Calculated properties

LiGaSe2 [R3m], (11-20) surface, 4.1 Å film
functional: MS2
electron affinity (EA): 3.51 eV